Calculated properties

## C5H6S4 [No. 15]
r2SCAN+rVV10 results
m*_DOS (electrons): 7.1 mₑ
Nc at 300 K: 4.7e+20 cm⁻³
energy separation to the next conduction band: 0.00 eV
valence-band hole effective mass: 11 mₑ
hole density-of-states effective mass: 11 mₑ
effective density of states in the valence band at 300 K: 9.5e+20 cm⁻³

## Rb2Ti4H3F21 [P-1]
r2SCAN shifted to the HSE06 gap results
zero-frequency electronic refractive index: 1.48
electronic dielectric constant: 2.19
RI at 589 nm: 1.49
zero-frequency electronic birefringence Δn(0): 0.015
double refraction for 589 nm light: 0.016
Abbe value: 51

## ZnLuRbO3 [No. 63]
r2SCAN meta-GGA results
effective hole mass parallel to b: 4.6 mₑ
hole effective mass along a: 5.0 mₑ
effective hole mass along the crystallographic c axis: 7.0 mₑ

## LaAg2Si2 [P4/nmm]
r2SCAN meta-GGA results
interband ε2 at 3 eV: 13
interband ε2 at 5 eV: 6.5

## PdSrSi3 [No. 107]
r2SCAN meta-GGA results
strontium 4d density of states at the Fermi energy per eV per strontium atom: 0.19
palladium 4d density of states at the Fermi energy per eV per palladium atom: 0.18
silicon 3p density of states at the Fermi energy per eV per silicon atom: 0.31

## Ga3AuAg4Sr2 [No. 115]
r2SCAN meta-GGA results
principal component of the electric field gradient at the strontium site: 0.78 ×10²¹ V/m²
electric field gradient asymmetry η at the strontium nucleus: 0.92
magnitude of CQ(Sr): 5.75 MHz
highest NQR transition frequency for Sr: 0.888 MHz

## Sn4Pd15Te [No. 123]
r2SCAN meta-GGA results
density of states at the Fermi level: 0.25 per eV per atom

## Ir3Zr5 [No. 193], 193Ir Mössbauer spectrum
r2SCAN meta-GGA results
Ir isomer shift relative to Ir metal: 2.13 mm/s